| Compound | Case | Functional | top of the slab's occupied states referenced to vacuum after the step once any gaseous product has left [eV] | Slab LUMO energy relative to vacuum after the reaction step (any gaseous product removed) [eV] | Δμ_⊥ per cell after the step vs. the surface before it (positive outward, any gas product removed) [e Å] |
|---|---|---|---|---|---|
| SiO2(101) (α-cristobalite, 4.9 single silanols/nm²) | reaction O-SiH3* + H2Se → O-SiH2(SeH)* + H2 (co-reactant's ligand exchange; following O-H* + SiH3(NiPr2) → O-SiH3* + HNiPr2; the grafted Si is bonded to one O of the surface), calculated in a cell of 1.63 square nanometers | r²SCAN+rVV10 | -6.76 | -1.46 | 0.04 |